Simulation summary

* WPBr [R3m, No. 160], 2D sheet, 1 ML: PBE+D3(BJ) cleavage energy 1.01 J m⁻²
* Y2Sc2AlInN6 [Cm, No. 8]: PET-OMat-S (machine-learned potential) ΔH_f -1.30 eV per atom
* MoSeTe [R3m, No. 160], P replacing Te (P_Te), 1-in-16 replacement: optB88-vdW calculated largest spacing between adjacent energy levels near the Fermi level 0.641 eV, calculated energy gap between occupied and unoccupied states 0.000 eV
* PdNi2 [P-3m1, No. 164], Co replacing Pd (Co_Pd), with 11.1% cobalt: PBEsol a-axis length 2.580 angstrom, unit cell dimension c 6.157 angstrom, average distance from the dopant site to its 12 nearest neighbors 2.555 angstrom, per-atom volume change ΔV/V_0 -1.323 %
* Pb2PF [R-3m]: PBE DOS near E_F (about ±0.2 eV) 0.033 states/eV per atom
* Rh3Te2 [Cmcm], Br substituting for Te (7-fold site), 25% Br: PBEsol per-atom volume change ΔV/V_0 -1.310 %
* HfO2 [Pca21, No. 29], (100) slab, 10.4 Å thick film: r2SCAN ionisation energy 7.42 eV
* Nb2O5 [Pbam, No. 55], neutral interstitial F atom (F_i), 28-site supercell: PBEsol (remark: doubtful) calculated largest spacing between adjacent energy levels near the Fermi level 2.462 eV; vs observed: undoped Nb2O5 (amorphous): band gap 3.4 eV
* Ba2Mg [I4/mcm], (101) surface, 14.0 Å film: MACE-MPA-0 (machine-learned potential) surface formation energy 0.26 J m⁻²
* RuCuAl4 [R-3m], (11-20) surface, 6.1 Å film: PET-OMat-S (machine-learned potential) surface formation energy 1.30 J m⁻²
* MgSn2O3 [P21/m], (010) surface, 6.0 Å film: PBE0@PBE calculated lowest direct bandgap 3.355 eV
* RbNaMg2F6 [P4/mmm, No. 123]: SevenNet-0 (machine-learned potential) atomic volume 13.2 Å3/atom